First-principles data

With DFT-PBEsol, we obtain for the Ge₉C(010) surface (#8) (5.8 Å thick layer) a mean density of states in a window of roughly ±0.2 eV centred on E_F of 0.315 states/eV per atom.
With hybrid DFT (HSE06), we obtain for CeOsSi₃ (#107) a mean density of states in a window of roughly ±0.2 eV centred on E_F of 0.330 states/eV per atom.
With DFT (LDA), we obtain for the V₅Se₄(110) surface (#87) (19.5 Å thick layer) a mean density of states in a window of roughly ±0.2 eV centred on E_F of 0.825 states/eV per atom.
With DFT (r2SCAN), we obtain for Si₂Te (#63) a mean density of states in a window of roughly ±0.2 eV centred on E_F of 0.080 states/eV per atom.